Calculated properties

## Bi2O3 in P-421c
r2SCANh results
remark: without LO-TO splitting
highest phonon wavenumber at q = 0 (without LO–TO splitting): 654 cm^-1

## zinc-blende beryllium sulphide in F-43m
r2SCAN meta-GGA results
remark: without LO-TO splitting
highest phonon wavenumber at q = 0 (without LO–TO splitting): 564 cm^-1

## CoNa2GeO4 in Pmn21
r2SCAN+U results
remark: without LO-TO splitting
highest phonon wavenumber at q = 0 (without LO–TO splitting): 768 cm^-1

## Ti3Sr2O8 in C2/m
r2SCANh results
remark: without LO-TO splitting
highest phonon wavenumber at q = 0 (without LO–TO splitting): 708 cm^-1